PBEsol ΔSCF on r²SCAN geometries gives Cl at the O position next to Na at the Cu position in cuprite (cuprous oxide) (charge +1, atom: Cu with 2 O at 1.98 to 1.99 Å and 4 Cu at 2.38 to 2.58 Å, 2.6 Å from the defect) (remark: such values missed their lab check, which had only other elements) a Cu 2p BE shift vs. pristine crystal of 0.27 eV.